DFT results

(101)-oriented alpha-cristobalite SiO2 with 4.9 Q3 Si-OH surface sites per nm², band of the Si-O stretch of OH bonded to Si (mixed with the bend of OH bonded to Si; motion of the slab's own bonds; the lower in wavenumber of 2 such; 2 modes per cell) at the reacting site after the step O-H* + MoOCl4 → O-MoOCl3* + HCl, 1.6 nm² cell; PBEsol (remark: such values missed their lab check in r2SCAN+rVV10; the product may have lower forms; less sure, as it couples to atoms that were held); harmonic wavenumber (intensity-weighted mean): 863 cm-1